{"compound": "amorphous Al2O3 covered by Pt3Cu", "method": "DFT-r2SCAN", "remark": "a learned potential made the glass", "metal work function after separation from the dielectric [eV]": 5.00, "unrelaxed work of separation [J/m²]": 1.36}
{"compound": "amorphous HfSiO4 covered by Y3Be", "method": "DFT-r2SCAN", "remark": "a learned potential made the glass", "metal work function after separation from the dielectric [eV]": 2.91}
{"compound": "amorphous Al2O3 covered by Hf", "method": "DFT-r2SCAN", "remark": "a learned potential made the glass", "metal work function after separation from the dielectric [eV]": 3.46, "unrelaxed work of separation [J/m²]": 3.57}
{"compound": "Pt3Pd on amorphous HfO2", "method": "DFT-r2SCAN", "remark": "a learned potential made the glass", "metal work function after separation from the dielectric [eV]": 5.11, "unrelaxed work of separation [J/m²]": 1.53}
{"compound": "Pd on amorphous Al2O3", "method": "DFT-r2SCAN", "remark": "a learned potential made the glass", "metal work function after separation from the dielectric [eV]": 4.96, "unrelaxed work of separation [J/m²]": 1.02}
{"compound": "Au3Ti on amorphous ZrO2", "method": "DFT-r2SCAN", "remark": "a learned potential made the glass", "metal work function after separation from the dielectric [eV]": 4.09, "unrelaxed work of separation [J/m²]": 2.01}
{"compound": "amorphous Al2O3 covered by Ir3Hf", "method": "DFT-r2SCAN", "remark": "a learned potential made the glass", "metal work function after separation from the dielectric [eV]": 4.18, "unrelaxed work of separation [J/m²]": 2.30}
{"compound": "amorphous Al2O3 covered by AuOs", "method": "DFT-r2SCAN", "remark": "a learned potential made the glass", "metal work function after separation from the dielectric [eV]": 4.89, "unrelaxed work of separation [J/m²]": 0.497}